| Formula | Method | Remark | Γ_ex per path for step descent at 25 °C [s⁻¹] | Γ_ex per path for step descent at 100 °C [s⁻¹] | Γ_ex per path for step descent at 250 °C [s⁻¹] | Γ_ex per path for step descent at 400 °C [s⁻¹] |
|---|---|---|---|---|---|---|
| Ti/Al(111) (single adatom, B step, triangular microfacet) | transition-state theory on PBEsol with r²SCAN+rVV10's prefactor | the same calculation in r2SCAN+rVV10 missed its lab check on barriers; the adatom is metastable, as it's lower once it enters or rearranges the surface; functionals disagree on its spin; the prefactor is assumed, and may be tenfold off; only a scale, as the barrier is under 3 kT | 2.6e+11 | 4.2e+11 | 7.2e+11 | 9.8e+11 |